Computed values

sinoite (N2OSi2), nickel at an interstitial site (Ni_i); r2SCAN (remark: a lower state may be missing); local magnetic moment on the Ni atom in charge state +1, within its PAW sphere 0.94 μB; local magnetic moment on the Ni atom in charge state -1, within its PAW sphere 0.54 μB
ordered Ga0.125Al0.875N (Cm, #8), nickel substituting for aluminum (Ni_Al), chemically ordered alloy, 2a site, 4 N neighbors, mean bond length 1.90 Å; r2SCAN; local magnetic moment on the Ni atom in charge state +1, within its PAW sphere 1.35 μB; local magnetic moment on the Ni atom in charge state 0, within its PAW sphere 1.79 μB; local magnetic moment on the Ni atom in charge state -1, within its PAW sphere 1.57 μB; local magnetic moment on the Ni atom in charge state -2, within its PAW sphere 0.94 μB